compound; space group; case; theory; result
Zr₃Hf₄C₂N₅; P1; V_{Zr} (q = 0) (site 1 of 3), vs. pure elements, 42 atoms/cell; PET-OMat-S (machine-learned potential); defect formation enthalpy ΔH_f 2.7 eV
UNa₂S₃; C2/m; (010) surface plane, 17.8 Å thick layer; DFT (PBEsol); "average nearest-neighbour interatomic distance 2.679 Å; film thickness (nucleus to nucleus) 16.23 Å; minimum interatomic distance 2.498 Å"